compound; symmetry; method; result
AgPd2Te4; Fd-3m, cubic; r2SCAN+rVV10; "interband ε_2 at 3 eV 7.9; interband ε_2 at 5 eV 4.6"
La4PdS7; C2/m, monoclinic; DFT-r2SCAN; "interband ε_2 at 3 eV 4.3; interband ε_2 at 5 eV 7.7"
SrCa3Pd; Pmn21, orthorhombic; r2SCAN+rVV10; "interband ε_2 at 0.5 eV 85; interband ε_2 at 0.75 eV 56; interband ε_2 at 1 eV 31; interband ε_2 at 1.25 eV 18; interband ε_2 at 1.5 eV 11; interband ε_2 at 2 eV 4.7"
ScZrPt4Ga2; P-6m2, hexagonal; DFT-r2SCAN; "interband ε_2 at 0.5 eV 59; interband ε_2 at 0.75 eV 35; interband ε_2 at 1 eV 18; interband ε_2 at 1.25 eV 14; interband ε_2 at 1.5 eV 15; interband ε_2 at 2 eV 13"
NaCu4As2; R-3m, rhombohedral; DFT-r2SCAN; "interband ε_2 at 3 eV 13; interband ε_2 at 5 eV 7.2"
AgICl; C2/m, monoclinic; r2SCAN+rVV10; "interband ε_2 at 0.5 eV 20; interband ε_2 at 0.75 eV 22; interband ε_2 at 1 eV 15; interband ε_2 at 1.25 eV 19; interband ε_2 at 1.5 eV 21; interband ε_2 at 2 eV 2.9"
Mg6Ir; Cmcm, orthorhombic; DFT-r2SCAN; "interband ε_2 at 3 eV 9.6; interband ε_2 at 5 eV 2.7"
SrCa2N; R-3m; r2SCAN+rVV10; "interband ε_2 at 0.5 eV 3.8; interband ε_2 at 0.75 eV 6.1; interband ε_2 at 1 eV 14; interband ε_2 at 1.25 eV 16; interband ε_2 at 1.5 eV 14; interband ε_2 at 2 eV 5.9"
Au3Ge4; C2/m, monoclinic; DFT-r2SCAN; "interband ε_2 at 0.5 eV 63; interband ε_2 at 0.75 eV 56; interband ε_2 at 1 eV 58; interband ε_2 at 1.25 eV 51; interband ε_2 at 1.5 eV 39; interband ε_2 at 2 eV 26"
CaPdAg3; P21/m; DFT-r2SCAN; "interband ε_2 at 3 eV 6.0; interband ε_2 at 5 eV 5.0"
Sc3In3TiSe8; R-3m; r2SCAN+rVV10; "interband ε_2 at 0.5 eV 1.5; interband ε_2 at 0.75 eV 2.0; interband ε_2 at 1 eV 4.1; interband ε_2 at 1.25 eV 7.2; interband ε_2 at 1.5 eV 8.2; interband ε_2 at 2 eV 5.6"
SrCuSn; P-6m2; DFT-r2SCAN; "interband ε_2 at 3 eV 6.4; interband ε_2 at 5 eV 4.9"
Pd3Ag3Au2; Immm, orthorhombic; DFT-r2SCAN; "interband ε_2 at 0.5 eV 35; interband ε_2 at 0.75 eV 33; interband ε_2 at 1 eV 31; interband ε_2 at 1.25 eV 27; interband ε_2 at 1.5 eV 20; interband ε_2 at 2 eV 14"
Sc4Cu2Ga5; P2/m; DFT-r2SCAN; "interband ε_2 at 3 eV 14; interband ε_2 at 5 eV 9.7"
Ni3IrGa4; I4/mmm, tetragonal; DFT-r2SCAN; "interband ε_2 at 0.5 eV 80; interband ε_2 at 0.75 eV 69; interband ε_2 at 1 eV 41; interband ε_2 at 1.25 eV 21; interband ε_2 at 1.5 eV 15; interband ε_2 at 2 eV 12"
LaGa4; I4/mmm, tetragonal; DFT-r2SCAN; "interband ε_2 at 3 eV 19; interband ε_2 at 5 eV 5.9"